DFT results

BeNaSb [P6₃/mmc], biaxially strained by -1.6% in the (0001) plane by GW (G0W0@PBE) -> calculated smallest valence-to-conduction band gap at the same k-point 2.126 eV
ZnHgS₂ [P3m1], in the unit cell of HgZnSe₂ by LDA (remark: doubtful: the gap is so narrow that the bands may be crossed or inverted) -> calculated smallest valence-to-conduction band gap at the same k-point 0.017 eV